{"compound": "atomic F adsorbed on hydroxylated wurtzite ZnO(0001), with 5.6 bridging OH per nm²", "system": "adsorbate surface density 0.92 × 10¹⁸ m⁻²", "method": "r2SCAN+rVV10", "remark": "a self-trapped state could be lower; the gap nearly closes, so it's sensitive to the cell and method; the slab has an unscreened polarization field", "length of the shortest adsorbate-to-surface F-Zn bond [Å]": 2.14}